Calculated properties

Sn2BaCs2S4 (C2/m, monoclinic), (010) slab, 6.2 Å thick film
functional: HISS
electron affinity (EA): 2.18 eV

LaLi2NaP2 (P-3m1, trigonal), (11-20) slab, 10.7 Å thick film
functional: r²SCAN
electron affinity (EA): 2.58 eV

SnGeS2Se2 (Cm), sheet, 4 layers
functional: rev-vdW-DF2
remark: doubtful
electron affinity (EA): 5.61 eV

TiZrSr2O6 (I4/m, tetragonal), (100) slab, 11.2 Å thick film
functional: GGA-PBEsol
electron affinity (EA): 3.20 eV